DFT results

- Bi2SSeTe, sheet: LDA lattice constant a 4.100 Å, lattice constant b 7.102 Å, mean distance to the nearest neighbour 2.900 Å, height between the outermost atoms 6.856 Å, mean distance from Bi to its 6 nearest neighbours 2.924 Å